Computed values

Ta2AlB6 in P6/mmm by r2SCAN meta-GGA → mean Bader charge (Ta) 1.50 e, mean Bader charge (Al) 2.42 e, mean Bader charge (B) -0.90 e
ScMgB4 in P6/mmm by r2SCAN meta-GGA → mean Bader charge (Sc) 1.61 e, mean Bader charge (Mg) 1.68 e, mean Bader charge (B) -0.82 e
K3Cu3Ta2Se8 in C2/c by r2SCAN+rVV10 → mean Bader charge (K) 0.84 e, mean Bader charge (Cu) 0.33 e, mean Bader charge (Ta) 1.74 e, mean Bader charge (Se) -0.87 e
Ag6ZnAl3 in P21/m by r2SCAN meta-GGA → mean Bader charge (Ag) -0.48 e, mean Bader charge (Zn) 0.21 e, mean Bader charge (Al) 0.88 e
C12H16B2CaO6 in P-1 by r2SCAN+rVV10 → mean Bader charge (Ca) 1.66 e, mean Bader charge (H) 0.25 e, mean Bader charge (B) 2.32 e, mean Bader charge (C) -0.15 e, mean Bader charge (O) -1.41 e
Li2Nb4O11 in C2/m by r2SCAN+rVV10 → mean Bader charge (Li) 0.93 e, mean Bader charge (Nb) 2.80 e, mean Bader charge (O) -1.19 e
1T-Ta2CS2 in P-3m1 by r2SCAN+rVV10 → mean Bader charge (Ta) 1.94 e, mean Bader charge (C) -2.05 e, mean Bader charge (S) -0.92 e
Y2Co5Zn5 in Pmmm by r2SCAN meta-GGA → mean Bader charge (Y) 1.69 e, mean Bader charge (Co) -0.39 e, mean Bader charge (Zn) -0.28 e
CaCr2Al9 in P6/mmm by r2SCAN meta-GGA → mean Bader charge (Ca) 1.22 e, mean Bader charge (Cr) -1.09 e, mean Bader charge (Al) 0.11 e
Ca5Bi3O12 in P-62m by r2SCAN meta-GGA → mean Bader charge (Ca) 1.60 e, mean Bader charge (Bi) 2.39 e, mean Bader charge (O) -1.27 e
ordered CaMg0.5Zn1.5Ge2 in P-4m2 by r2SCAN meta-GGA → mean Bader charge (Ca) 1.42 e, mean Bader charge (Mg) 1.56 e, mean Bader charge (Zn) -0.01 e, mean Bader charge (Ge) -1.09 e
VNi5Pt6 in Cmmm by r2SCAN meta-GGA → mean Bader charge (V) 1.42 e, mean Bader charge (Ni) 0.35 e, mean Bader charge (Pt) -0.53 e